First-principles data

- orthorhombic Al<sub>3</sub>CuGa<sub>2</sub>O<sub>8</sub> (space group Imm2): MACE-MPA-0 (machine-learned potential) ΔE<sub>f</sub> -2.36 eV per atom
- tetragonal ordered ZrTaSi<sub>0.25</sub>Ge<sub>0.75</sub> (space group I4mm): PET-OMat-S (machine-learned potential) ΔE<sub>f</sub> -0.65 eV per atom
- cubic InSn (space group Pm-3m): RPA@r2SCAN ΔE<sub>f</sub> 0.08 eV per atom
- L21 MnFe2Ga (space group Fm-3m): DFT-PBEsol (remark: not the ground state) ΔE<sub>f</sub> -0.12 eV per atom
- rhombohedral HgInPTe (space group R3m): r2SCAN+SOC ΔE<sub>f</sub> -0.25 eV per atom
- Mg2CuSn (space group P4/mmm): vdW-DF3-opt2 ΔE<sub>f</sub> -0.10 eV per atom
- tetragonal Cl<sub>6</sub>KNaZr (space group I-4): DFT (LDA) ΔE<sub>f</sub> -2.23 eV per atom
- TiMoTe4 (space group P-6m2): DFT (LDA) ΔE<sub>f</sub> -0.45 eV per atom
- monoclinic CaI<sub>3</sub>Tl (space group P2<sub>1</sub>/m): vdW-DF3-opt1 ΔE<sub>f</sub> -1.54 eV per atom
- orthorhombic Cs<sub>2</sub>PdTe<sub>2</sub> (space group Immm): DFT-r2SCAN ΔE<sub>f</sub> -0.98 eV per atom
- monoclinic Cl<sub>2</sub>Fr<sub>2</sub>I<sub>3</sub>Na<sub>3</sub> (space group Cm): DFT-HSE06 ΔE<sub>f</sub> -1.69 eV per atom
- Mg2NiPd (space group Fm-3m): SCAN+rVV10 ΔE<sub>f</sub> -0.45 eV per atom